* amorphous Si$_{3}$N$_{4}$ with F and NH surface densities of 4.3 and 4.3 nm⁻², respectively, tetrakis(ethylmethylamido)hafnium adsorbed, 1.16 nm² supercell: r²SCAN+rVV10 (remark: crowded by its periodic images; one patch of a glass that a learned potential made; the slab has a lower form) shortest distance from the molecule's N to the surface's Si 1.94 Å, shortest distance from the molecule's Hf to the surface's N 2.36 Å, maximum fractional increase in the molecule's Hf-N bond length upon adsorption 16 %, adsorbate net charge from Bader analysis 0.04 e
* bare NiSi(010) slab cut from the Pnma cell with b as its shortest edge, tetrakis(ethylmethylamido)hafnium adsorbed, 2.26 nm² supercell: r²SCAN+rVV10 (remark: the slab has a lower form) shortest distance from the molecule's N to the surface's Si 1.90 Å, shortest distance from the molecule's N to the surface's Ni 2.05 Å, maximum fractional increase in the molecule's Hf-N bond length upon adsorption 10 %, adsorbate net charge from Bader analysis -0.33 e